{"formula": "NiAl", "sg": "Pm-3m", "case": "Ag dissolved, Δμ_i ≤ 0 and vacancy E_f ≥ 0 as the only bounds on the rich limits, no limits from other compounds", "xc": "PBEsol on r²SCAN geometries", "remark": "the same calculation in r2SCAN missed its lab check; this route is in doubt", "Ni-rich equilibrium activation enthalpy of diffusion via V_Ni, with its most stable site as the zero of energy [eV]": 4.96, "equilibrium activation energy Q for diffusion via Ni vacancies in the Al-rich limit, measured from its lowest-energy site [eV]": 2.57}